Simulation summary

r2SCAN+rVV10 run on Sc2AsS [R-3m] finished: theoretical energy band gap = 0.00 eV